a-AlSiBaON (17.1 at.% Al, 13.4 at.% Si, 11.3 at.% Ba, 47.1 at.% O and 11.1 at.% N)
functional: r²SCAN+rVV10
remark: a learned potential made the glass
harmonic specific heat at 500 K: 0.633 J/g·K
harmonic specific heat at 600 K: 0.665 J/g·K

a-LaMgON (32.7 at.% La, 10.9 at.% Mg, 49 at.% O and 7.3 at.% N)
functional: r²SCAN+rVV10
remark: a learned potential made the glass
harmonic specific heat at 500 K: 0.409 J/g·K
harmonic specific heat at 600 K: 0.417 J/g·K

a-Si:H (26 at.% H, ρ = 1.986 g/cm³)
functional: r²SCAN+rVV10
remark: a learned potential made the glass
harmonic specific heat at 500 K: 0.977 J/g·K
harmonic specific heat at 600 K: 1.02 J/g·K

a-Hf-Ta-O (cation ratio Hf:Ta = 87:13)
functional: r²SCAN+rVV10
remark: a learned potential made the glass
harmonic specific heat at 500 K: 0.321 J/g·K
harmonic specific heat at 600 K: 0.332 J/g·K

Ni-Ta-P amorphous alloy (40 at.% Ta and 6 at.% P, balance Ni)
functional: r²SCAN
remark: a learned potential made the glass; some cells are partly ordered
harmonic specific heat at 100 K: 0.147 J/g·K
harmonic specific heat at 150 K: 0.185 J/g·K
harmonic specific heat at 200 K: 0.204 J/g·K
harmonic specific heat at 250 K: 0.214 J/g·K
harmonic specific heat at 300 K: 0.220 J/g·K
harmonic specific heat at 400 K: 0.227 J/g·K

amorphous Sb27As17Ge12Se44
functional: r²SCAN+rVV10
remark: a learned potential made the glass
harmonic specific heat at 500 K: 0.276 J/g·K
harmonic specific heat at 600 K: 0.277 J/g·K

a-Se-Ge (15 at.% Ge, balance Se)
functional: r²SCAN+rVV10
remark: a learned potential made the glass
harmonic specific heat at 500 K: 0.313 J/g·K
harmonic specific heat at 600 K: 0.315 J/g·K

a-AlBZrON (29.6 at.% Al, 10.6 at.% B, 2.1 at.% Zr, 44.5 at.% O and 13.3 at.% N)
functional: r²SCAN+rVV10
remark: a learned potential made the glass
harmonic specific heat at 100 K: 0.220 J/g·K
harmonic specific heat at 150 K: 0.384 J/g·K
harmonic specific heat at 200 K: 0.531 J/g·K
harmonic specific heat at 250 K: 0.655 J/g·K
harmonic specific heat at 300 K: 0.756 J/g·K
harmonic specific heat at 400 K: 0.902 J/g·K

a-AlHfSiZrON (12.7 at.% Al, 8.7 at.% Hf, 8.7 at.% Si, 6.2 at.% Zr, 57.9 at.% O and 5.7 at.% N)
functional: r²SCAN+rVV10
remark: a learned potential made the glass
harmonic specific heat at 100 K: 0.162 J/g·K
harmonic specific heat at 150 K: 0.258 J/g·K
harmonic specific heat at 200 K: 0.338 J/g·K
harmonic specific heat at 250 K: 0.403 J/g·K
harmonic specific heat at 300 K: 0.453 J/g·K
harmonic specific heat at 400 K: 0.523 J/g·K

amorphous tantalum barium lanthanum germanium oxide (Ta0.52Ba0.19La0.17Ge0.12O1.985)
functional: r²SCAN+rVV10
remark: a learned potential made the glass
harmonic specific heat at 500 K: 0.360 J/g·K
harmonic specific heat at 600 K: 0.372 J/g·K

amorphous tantalum lanthanum oxide (Ta0.65La0.35O2.15)
functional: r²SCAN+rVV10
remark: a learned potential made the glass
harmonic specific heat at 500 K: 0.350 J/g·K
harmonic specific heat at 600 K: 0.361 J/g·K

a-Hf-Si-Ti-O (cation ratio Hf:Si:Ti = 67:27:6)
functional: r²SCAN+rVV10
remark: a learned potential made the glass
harmonic specific heat at 500 K: 0.398 J/g·K
harmonic specific heat at 600 K: 0.415 J/g·K

Mo-Si-Al amorphous alloy (29 at.% Si and 22 at.% Al, balance Mo)
functional: r²SCAN
remark: a learned potential made the glass
harmonic specific heat at 500 K: 0.389 J/g·K
harmonic specific heat at 600 K: 0.395 J/g·K

amorphous zinc germanium oxide (Zn0.74Ge0.26O1.26)
functional: r²SCAN+rVV10
remark: a learned potential made the glass
harmonic specific heat at 500 K: 0.579 J/g·K
harmonic specific heat at 600 K: 0.597 J/g·K

a-Ge-Se-In (31 at.% Se and 20 at.% In, balance Ge)
functional: r²SCAN+rVV10
remark: a learned potential made the glass
harmonic specific heat at 100 K: 0.211 J/g·K
harmonic specific heat at 150 K: 0.252 J/g·K
harmonic specific heat at 200 K: 0.271 J/g·K
harmonic specific heat at 250 K: 0.281 J/g·K
harmonic specific heat at 300 K: 0.286 J/g·K
harmonic specific heat at 400 K: 0.292 J/g·K

Fe-P-Zr-Co amorphous alloy (18 at.% P, 12 at.% Zr and 5 at.% Co, balance Fe)
functional: r²SCAN
remark: a learned potential made the glass
harmonic specific heat at 100 K: 0.236 J/g·K
harmonic specific heat at 150 K: 0.320 J/g·K
harmonic specific heat at 200 K: 0.365 J/g·K
harmonic specific heat at 250 K: 0.390 J/g·K
harmonic specific heat at 300 K: 0.405 J/g·K
harmonic specific heat at 400 K: 0.422 J/g·K

a-IZO (In:Zn = 64:36)
functional: r²SCAN+rVV10
remark: a learned potential made the glass
harmonic specific heat at 500 K: 0.449 J/g·K
harmonic specific heat at 600 K: 0.461 J/g·K

a-SiON (40.2 at.% Si, 18.5 at.% O and 41.3 at.% N)
functional: r²SCAN+rVV10
remark: a learned potential made the glass
harmonic specific heat at 100 K: 0.178 J/g·K
harmonic specific heat at 150 K: 0.328 J/g·K
harmonic specific heat at 200 K: 0.468 J/g·K
harmonic specific heat at 250 K: 0.590 J/g·K
harmonic specific heat at 300 K: 0.695 J/g·K
harmonic specific heat at 400 K: 0.853 J/g·K

a-SiAlBON (21.5 at.% Si, 8.4 at.% Al, 8.4 at.% B, 48 at.% O and 13.6 at.% N)
functional: r²SCAN+rVV10
remark: a learned potential made the glass
harmonic specific heat at 500 K: 1.02 J/g·K
harmonic specific heat at 600 K: 1.09 J/g·K

amorphous Ge-doped SnO2 (20 cation % Ge)
functional: r²SCAN+rVV10
remark: a learned potential made the glass
harmonic specific heat at 100 K: 0.161 J/g·K
harmonic specific heat at 150 K: 0.242 J/g·K
harmonic specific heat at 200 K: 0.306 J/g·K
harmonic specific heat at 250 K: 0.355 J/g·K
harmonic specific heat at 300 K: 0.392 J/g·K
harmonic specific heat at 400 K: 0.440 J/g·K

a-HfZrYON (15.6 at.% Hf, 12.4 at.% Zr, 7.4 at.% Y, 59.4 at.% O and 5.2 at.% N)
functional: r²SCAN+rVV10
remark: a learned potential made the glass
harmonic specific heat at 500 K: 0.400 J/g·K
harmonic specific heat at 600 K: 0.413 J/g·K

a-S-Ge (32 at.% Ge, balance S)
functional: r²SCAN+rVV10
remark: a learned potential made the glass
harmonic specific heat at 100 K: 0.275 J/g·K
harmonic specific heat at 150 K: 0.365 J/g·K
harmonic specific heat at 200 K: 0.425 J/g·K
harmonic specific heat at 250 K: 0.462 J/g·K
harmonic specific heat at 300 K: 0.486 J/g·K
harmonic specific heat at 400 K: 0.513 J/g·K

amorphous Ti-doped HfO2 (12 cation % Ti)
functional: r²SCAN+rVV10
remark: a learned potential made the glass
harmonic specific heat at 100 K: 0.120 J/g·K
harmonic specific heat at 150 K: 0.180 J/g·K
harmonic specific heat at 200 K: 0.227 J/g·K
harmonic specific heat at 250 K: 0.263 J/g·K
harmonic specific heat at 300 K: 0.289 J/g·K
harmonic specific heat at 400 K: 0.323 J/g·K

amorphous aluminum silicon yttrium oxide (Al0.53Si0.34Y0.13O1.67)
functional: r²SCAN+rVV10
remark: a learned potential made the glass
harmonic specific heat at 500 K: 0.878 J/g·K
harmonic specific heat at 600 K: 0.927 J/g·K

a-Se-S-Ge (33 at.% S and 10 at.% Ge, balance Se)
functional: r²SCAN+rVV10
remark: a learned potential made the glass
harmonic specific heat at 100 K: 0.251 J/g·K
harmonic specific heat at 150 K: 0.306 J/g·K
harmonic specific heat at 200 K: 0.337 J/g·K
harmonic specific heat at 250 K: 0.355 J/g·K
harmonic specific heat at 300 K: 0.366 J/g·K
harmonic specific heat at 400 K: 0.379 J/g·K

a-SiC0.351 (ρ = 2.487 g/cm³)
functional: r²SCAN+rVV10
remark: a learned potential made the glass
harmonic specific heat at 500 K: 0.906 J/g·K
harmonic specific heat at 600 K: 0.944 J/g·K

amorphous Ti42Bi33Nb25 oxide
functional: r²SCAN+rVV10
remark: a learned potential made the glass
harmonic specific heat at 100 K: 0.171 J/g·K
harmonic specific heat at 150 K: 0.251 J/g·K
harmonic specific heat at 200 K: 0.313 J/g·K
harmonic specific heat at 250 K: 0.359 J/g·K
harmonic specific heat at 300 K: 0.392 J/g·K
harmonic specific heat at 400 K: 0.435 J/g·K

amorphous In72Si22Ge6 oxide
functional: r²SCAN+rVV10
remark: a learned potential made the glass
harmonic specific heat at 100 K: 0.179 J/g·K
harmonic specific heat at 150 K: 0.260 J/g·K
harmonic specific heat at 200 K: 0.323 J/g·K
harmonic specific heat at 250 K: 0.370 J/g·K
harmonic specific heat at 300 K: 0.406 J/g·K
harmonic specific heat at 400 K: 0.455 J/g·K

a-Al-La-Y-O (cation ratio Al:La:Y = 66:22:12)
functional: r²SCAN+rVV10
remark: a learned potential made the glass
harmonic specific heat at 100 K: 0.201 J/g·K
harmonic specific heat at 150 K: 0.311 J/g·K
harmonic specific heat at 200 K: 0.402 J/g·K
harmonic specific heat at 250 K: 0.474 J/g·K
harmonic specific heat at 300 K: 0.529 J/g·K
harmonic specific heat at 400 K: 0.603 J/g·K

a-Si0.291C0.709:H (14 at.% H, ρ = 2.290 g/cm³)
functional: r²SCAN+rVV10
remark: a learned potential made the glass
harmonic specific heat at 100 K: 0.196 J/g·K
harmonic specific heat at 150 K: 0.367 J/g·K
harmonic specific heat at 200 K: 0.530 J/g·K
harmonic specific heat at 250 K: 0.677 J/g·K
harmonic specific heat at 300 K: 0.806 J/g·K
harmonic specific heat at 400 K: 1.01 J/g·K

Fe-Co-B-Zr amorphous alloy (25 at.% Co, 14 at.% B and 5 at.% Zr, balance Fe)
functional: r²SCAN
remark: a learned potential made the glass
harmonic specific heat at 500 K: 0.457 J/g·K
harmonic specific heat at 600 K: 0.464 J/g·K

Fe-Si-B amorphous alloy (18 at.% Si and 14 at.% B, balance Fe)
functional: r²SCAN
remark: a learned potential made the glass
harmonic specific heat at 500 K: 0.528 J/g·K
harmonic specific heat at 600 K: 0.537 J/g·K